At the r2SCAN+U level, CoF₆Li₃ (space group C2/m, No. 12) (remark: the magnetic order is undecided) shows a magnetic moment of 0.00 Bohr magnetons per atom.
At the r2SCAN level, BeOsSi (space group I4mm, No. 107) shows a magnetic moment of 0.00 Bohr magnetons per atom.
According to PBE, BLi₂N₂Na (space group P4₂/mnm, No. 136) has a magnetic moment of 0.00 Bohr magnetons per atom.
At the r2SCAN level, NaMn2Br6 (space group C2) shows a magnetic moment of 1.00 Bohr magnetons per atom.
At the HSE06 level, BaNO₃Re (space group P2₁/c, No. 14) shows a magnetic moment of 0.00 Bohr magnetons per atom.
According to r2SCAN+U, Fe₂(SO₄)₂(OH)·H₂O (space group P1, No. 1) (remark: the magnetic order is undecided) has a magnetic moment of 0.06 Bohr magnetons per atom.
At the r2SCAN level, GdLaSb₄ (space group Cmc2₁, No. 36) shows a magnetic moment of 0.00 Bohr magnetons per atom.
At the PBE level, GdPdZn (space group P6̄2m, No. 189) shows a magnetic moment of 0.00 Bohr magnetons per atom.
According to r2SCAN, AlEu₂O₆U (space group Fm3̄m, No. 225) has a magnetic moment of 1.50 Bohr magnetons per atom.
According to PBE, LiCl (space group Pm-3n) has a magnetic moment of 0.00 Bohr magnetons per atom.
At the r2SCAN level, Ca₃NSi (space group Pm3̄m, No. 221) shows a magnetic moment of 0.12 Bohr magnetons per atom.
According to PBE, AsNdS (space group C2/m, No. 12) (remark: 4f moments left out) has a magnetic moment of 0.00 Bohr magnetons per atom.
At the PBEsol level, LiPd₃ (space group Pm3̄m, No. 221) shows a magnetic moment of 0.00 Bohr magnetons per atom.
At the PBE level, MnFe6Ge6 (space group P6/mmm) shows a magnetic moment of 0.00 Bohr magnetons per atom.
At the r2SCAN+rVV10 level, Bi₂Cs₂Se₆Th (space group P3̄1m, No. 162) shows a magnetic moment of 0.00 Bohr magnetons per atom.
According to PBE0, Ag₂F₆LuRb (space group R3, No. 146) has a magnetic moment of 0.00 Bohr magnetons per atom.